First-principles data

DFT-HSE06 gives MgZnSi2Sb3P in P1 (-0.8% uniaxial strain along [001]) a largest Si–ligand distance in the first coordination shell of 2.598 Å and a mean transverse normal strain of 0.208 %.
DFT-HSE06 predicts that Ag2CdSiS4 in Pmn2_1 has a largest Si–ligand distance in the first coordination shell of 2.143 Å.
DFT-r2SCAN predicts that Zr2RuSi2 in Immm (+0.5% uniaxial strain along [001]) has a largest Si–ligand distance in the first coordination shell of 2.411 Å and a mean transverse normal strain of -0.098 %.
DFT-r2SCAN gives Si7C in Pmm2 (-2.4% uniaxial strain along [100]) a largest Si–ligand distance in the first coordination shell of 2.400 Å and a mean transverse normal strain of 0.420 %.
DFT-r2SCAN gives Y2AlSi2 in Immm a largest Si–ligand distance in the first coordination shell of 2.625 Å.
DFT-PBEsol predicts that Si3C in C2/m (+1.5% biaxial strain in the (001) plane, other dimensions held) (remark: doubtful) has a largest Si–ligand distance in the first coordination shell of 2.563 Å.
DFT-r2SCAN gives coesite (silica) (+1% biaxial strain in the (010) plane) a largest Si–ligand distance in the first coordination shell of 1.624 Å and a lattice strain Δd/d0 of the (010) planes of -0.476 %.
DFT-r2SCAN predicts that ZnSiPSb in Cc (-0.75% biaxial strain in the (001) plane) has a largest Si–ligand distance in the first coordination shell of 2.569 Å and a lattice strain Δd/d0 of the (001) planes of 0.697 %.